Computed values

Calculations on the point defect In_W in WAl5 (space group No. 182) (1 in 8) with r2SCAN meta-GGA yield a lattice constant a of 4.886 Å, a lattice constant c of 8.941 Å, a mean distance from the doped site to its 12 nearest neighbours of 2.895 Å and a change in volume per atom of 1.956 %.
Calculations on the point defect Sn_Mg in MgLa4Zn (space group No. 123) (1 in 4) with r2SCAN meta-GGA yield a density of states within about 0.4 eV of the Fermi level of 1.198 states/eV per atom.
With rVV10, we obtain for vanadium on the Ta site (site 1 of 2) in MnTa2S4Se2 (space group No. 156) (1 in 8) (remark: not the ground state) a density of states within about 0.4 eV of the Fermi level of 0.577 states/eV per atom, a spin polarisation near the Fermi level of -9.83 %, a net spin moment of the cell of 11.43 μB and a largest spin moment on one atom of 2.573 μB.
With HSE06 hybrid DFT, we obtain for BaLa2FeS5 (space group No. 140) (remark: doubtful: the cell isn't fully relaxed) a calculated widest gap near the Fermi level of 1.622 eV, a calculated gap between filled and empty levels of 1.622 eV and a largest spin moment on one atom of 3.460 μB.